DFT-PBEsol run on W2Hg3ZnO8 (P1) finished: volume = 16 Å³/atom
DFT-r2SCAN run on Ba2ZnWO6 (Fm-3m), +3.6% biaxial strain in the (110) plane finished: energy relative to the unstrained cell = 26.60 meV/atom, mean in-plane stress, positive in tension = 8.327 GPa
DD-PBE0 run on ilmenite magnesium titanium trioxide, [1-100] axis strained by -3.6%, remaining dimensions unchanged finished: theoretical band gap = 5.7 eV [expt.: unstrained MgTiO3 (geikielite, R-3): band gap 3.7 eV]
DFT-PBEsol run on Al7CuCa2 (P4mm) finished: volume = 20 Å³/atom
mBEEF run on Th2N2Se (P-3m1) finished: formation energy = -2.1 eV/atom
DFT-r2SCAN run on RuTi2Hf2 (R-3m), in the Ti2Nb2Ru lattice finished: theoretical band gap = 0.0 eV
WC run on Li4HgN2 (R-3m) finished: theoretical band gap = 0.3 eV
MEAM (force field) run on Si7C (P-4m2), -0.5% equibiaxial strain in (001) finished: energy relative to the unstrained cell = 0.496 meV/atom, mean in-plane stress, positive in tension = -0.903 GPa
DFT-HSE06 run on KBaSeBr (P4/mmm) finished: theoretical band gap = 3.2 eV
DFT-r2SCAN run on AuRbO2 (C2/m) finished: onset of strong absorption (10 per μm) = 3.479 eV, reflectance at 589 nm = 15.08 %, refractive index at 589 nm = 2.269, extinction coefficient at 589 nm = 0.031, refractive index at 193 nm = 1.757, extinction coefficient at 193 nm = 0.963
DFT-r2SCAN run on Al2CuPt3Y2 (P3m1) finished: resistivity at 300 K = 24 μΩ cm
PET-OMat-S (machine-learned potential) run on Ta3HfSi2 (Fmm2) (remark: without LO-TO splitting) finished: highest zone-center phonon = 398 cm-1
r2SCAN+D4 run on Cd2SrTeO6 (R-3) (remark: doubtful) finished: hole mass (harmonic mean over directions) = 3.138 m_e
SCAN run on lithium tetraselenophosphate (I-42m) (remark: doubtful: it includes the strain energy of another functional's geometry) finished: formation energy = -0.9 eV/atom
DFT-PBEsol run on VMo7 (P4/mmm) finished: elastic constant C33 = 478.3 GPa, elastic constant C44 = 101.4 GPa, Poisson's ratio (Hill average) = 0.304, longitudinal speed of sound in a polycrystal = 6.592 km/s, transverse speed of sound in a polycrystal = 3.496 km/s, elastic Debye temperature = 471.4 K
DFT (LDA) run on Na3AgCl3Br (Pm-3m) (remark: doubtful: it includes the strain energy of another functional's geometry) finished: formation energy = -1.5 eV/atom